crystal & system & theory & remark & stable charge state across the 4H-SiC band gap [e] \\
\hline
C_Si defect near the polar-face SiO2/4H-SiC interface & 6.4 Å deep in 4H-SiC from interface 2, SiO2 on the (000-1) C face, 4-fold C-coordinated site & HSE06 hybrid DFT & one site in one model; shallow levels aren't counted & 0.00 \\